Simulation summary

compound; symmetry; case; functional; result
PtSe2; -; Sb_{Se} defect in a sheet, dopant: Sb, 4.17%; PBEsol; "thickness between the outermost atoms 2.885 Å; average distance from the impurity site to the 3 nearest atoms 2.645 Å; relative variation of the area per atom 0.223 %"
β-InGaO3 (100) surface; -; slab thickness = 6.4 Å; PBEsol; electron affinity χ 4.8 eV
CrMnB8; #12; -; PBE; min. optical phonon freq. at Γ (imag. as negative) -180.9 cm-1
In4O3Te3; Cm; (010) surface, 6.3 Å film; PBEsol; calculated Eg (direct) 0.628 eV
cuprite-type Ag2O (111) surface; -; slab thickness = 5.4 Å; PBE+D3(BJ); electron affinity χ 4.7 eV
α-LiGaO2 (11-20) surface; #166; slab thickness = 8.7 Å; HSE06@PBE; ionization potential 7.3 eV
ordered ThSi0.5Ge0.5; #26; -; r²SCAN; "lattice parameter along the a axis 4.274 Å; lattice parameter b 5.944 Å; c 7.918 Å; density 9.325 g/cm³; mean nearest-neighbor separation 2.937 Å; closest atom–atom distance 2.813 Å"
Fe (001) surface; #229; slab thickness = 13.8 Å; PBEsol; net spin moment 2.2 Bohr magnetons per atom